Q: What does r2SCAN+rVV10 give for PaPdF₆ in P1̄?
A: The density of states effective mass for electrons is 12 m₀, the N_c at 300 K is 1.1e+21 cm⁻³, the E(next same-spin CB) − E(lowest CB) is 0.22 eV, the separation between E_c↑ and E_c↓ is 0.03 eV, the hole DOS mass m_dh is 22 m₀ and the valence-band effective DOS at 300 K is 2.6e+21 cm⁻³.

Q: What does r2SCAN+rVV10 give for C₆H₁₁Cl₅OZr in P1̄?
A: The density of states effective mass for electrons is 8.7 m₀, the N_c at 300 K is 6.5e+20 cm⁻³, the energy of the next conduction band above the lowest one is 0.00 eV, the hole mass is 8.3 m₀, the hole DOS mass m_dh is 6.3 m₀ and the valence-band effective DOS at 300 K is 3.9e+20 cm⁻³.

Task: estimate the r2SCAN+rVV10 result for VSrCsSe₄ in P2₁/m.
Answer: density of states effective mass for electrons 2.7 m₀, N_c at 300 K 1.1e+20 cm⁻³, energy of the next conduction band above the lowest one 0.13 eV, hole mass 1.1 m₀, hole DOS mass m_dh 2.7 m₀ and valence-band effective DOS at 300 K 1.1e+20 cm⁻³

Q: What does r2SCAN give for LiPN₂ in P4₃2₁2?
A: The density of states effective mass for electrons is 1.0 m₀, the N_c at 300 K is 2.6e+19 cm⁻³, the energy of the next conduction band above the lowest one is 0.24 eV, the hole mass is 1.1 m₀, the hole DOS mass m_dh is 1.0 m₀ and the valence-band effective DOS at 300 K is 2.7e+19 cm⁻³.

Task: estimate the r2SCAN+rVV10 result for C₁₁H₁₃BrN₂O₂S₂ in P1̄.
Answer: density of states effective mass for electrons 4.6 m₀, N_c at 300 K 2.5e+20 cm⁻³, energy of the next conduction band above the lowest one 0.03 eV, hole mass 7.3 m₀, hole DOS mass m_dh 9.1 m₀ and valence-band effective DOS at 300 K 6.9e+20 cm⁻³

Task: estimate the r2SCAN+rVV10 result for C₄H₁₄N₁₆O₂ in P1̄.
Answer: density of states effective mass for electrons 18 m₀, N_c at 300 K 1.9e+21 cm⁻³, energy of the next conduction band above the lowest one 0.22 eV, hole mass 11 m₀, hole DOS mass m_dh 10 m₀ and valence-band effective DOS at 300 K 8.2e+20 cm⁻³

Task: estimate the r2SCAN+U result for IrMnPbO₆ in P3̄1c.
Answer: density of states effective mass for electrons 18 m₀, N_c at 300 K 1.9e+21 cm⁻³, E(next same-spin CB) − E(lowest CB) 0.19 eV, hole mass 0.58 m₀, hole DOS mass m_dh 0.56 m₀ and valence-band effective DOS at 300 K 1.1e+19 cm⁻³

Task: estimate the r2SCAN result for Sr₆IrC₂N₇ in P2₁2₁2.
Answer: density of states effective mass for electrons 12 m₀, N_c at 300 K 1.1e+21 cm⁻³, E(next same-spin CB) − E(lowest CB) 0.00 eV, hole mass 13 m₀, hole DOS mass m_dh 14 m₀ and valence-band effective DOS at 300 K 1.4e+21 cm⁻³

Task: estimate the r2SCAN result for YMoN3 in Cmcm.
Answer: density of states effective mass for electrons 2.3 m₀, N_c at 300 K 8.9e+19 cm⁻³, energy of the next conduction band above the lowest one 0.83 eV, hole mass 0.94 m₀, hole DOS mass m_dh 1.8 m₀ and valence-band effective DOS at 300 K 6.1e+19 cm⁻³

Task: estimate the r2SCAN+rVV10 result for Tl₂Cs₂Se₃ in C2/m.
Answer: density of states effective mass for electrons 0.94 m₀, N_c at 300 K 2.3e+19 cm⁻³, energy of the next conduction band above the lowest one 1.60 eV, hole mass 0.92 m₀, hole DOS mass m_dh 2.1 m₀ and valence-band effective DOS at 300 K 7.8e+19 cm⁻³

Q: What does r2SCAN+U give for SrCrF6 in C2/m?
A: The density of states effective mass for electrons is 6.7 m₀, the N_c at 300 K is 4.4e+20 cm⁻³, the E(next same-spin CB) − E(lowest CB) is 2.54 eV, the separation between E_c↑ and E_c↓ is 1.52 eV, the hole mass is 5.4 m₀ and the hole DOS mass m_dh is 3.6 m₀.

Task: estimate the r2SCAN+rVV10 result for Bi₂ZrCs₂ in Ibam.
Answer: density of states effective mass for electrons 4.3 m₀, N_c at 300 K 2.2e+20 cm⁻³, energy of the next conduction band above the lowest one 0.02 eV, hole mass 0.35 m₀, hole DOS mass m_dh 0.65 m₀ and valence-band effective DOS at 300 K 1.3e+19 cm⁻³